Computed values

Task: estimate the RPBE result for Mn dopant at the coincident-lattice interphase boundary between Rh(111) and body-centred cubic Ta(110) (one solute atom per 0.75 nm², matched at 6:5 surface cells, rotated by 19.5°, Ta strained by -0.4% and -2.4%) (remark: not checked against measurements; an idealized interface, with no sites tried inside the Ta).
Answer: segregation energy at the preferred site with respect to the substitutional position in bulk Rh (negative = exothermic) -0.05 eV

Q: What does DFT (r2SCAN) give for Re located at the Σ5 (001) twist grain boundary of fcc Rh (substituting on the most compressed Rh site, one solute atom per 0.72 nm²) (remark: this method missed its lab check)?
A: The dopant or impurity segregation energy, bulk Rh substitutional site as zero (negative if trapped) is 0.04 eV.

Q: What does DFT (r2SCAN) give for Sn at the coincidence interface of Rh(111) with N-terminated TiN(111) (substituting on the most open Rh site, one solute atom per 1.00 nm², matched at 16:13 surface cells, rotated by 13.9°, TiN strained by -0.4% and -0.4%) (remark: not checked against measurements; an idealized interface, with no sites tried inside the TiN)?
A: The dopant or impurity segregation energy, bulk Rh substitutional site as zero (negative if trapped) is -0.15 eV.